Calculated properties

hydroxylated monoclinic HfO2(-111), with 2.3 terminal OH and 2.3 bridging OH per nm², reaction O-H* + Ru(tmm)(CO)3 → O-Ru(CO)3(tmm·H)* (Ru(tmm)(CO)3 = tricarbonyl(trimethylenemethane)ruthenium), 1.31 nm² cell
functional: ωB97M-V//r²SCAN+rVV10
remark: r2SCAN+rVV10 missed its lab check on barriers; a lower path may exist; the adsorbed and transition states count from slightly different forms of the surface; the reference surface relaxed to a lower form; the surface rearranged as it relaxed
ETS − EIS, with the adsorbed state as initial state (IS): 1.60 eV

bare TiN(100), reaction [C2H5S2]* + MoCl5 → Cl* + [C2H5S2]MoCl4* at a full inhibitor layer of 1,2-ethanedithiol (bound by ethanedithiol → C2H5S2* + ½ H2; 3.4 per nm²), 1.78 nm² cell, gas at 10 Pa
functional: transition-state theory on r²SCAN+rVV10
remark: not checked against measurements; its electronic state is in doubt; the adsorbed precursor is ionized, so this holds only at about one per cell; the product can fall back, so it assumes a further step that takes 1 s; the reference layer relaxed to a lower form; with estimated vibrations
common logarithm of the net per-site reaction rate in s⁻¹ at 250 °C, competition from other reactions ignored: -1.3
common logarithm of the net per-site reaction rate in s⁻¹ at 400 °C, competition from other reactions ignored: -1.5
common logarithm of the net per-site reaction rate in s⁻¹ at 550 °C, competition from other reactions ignored: -3.1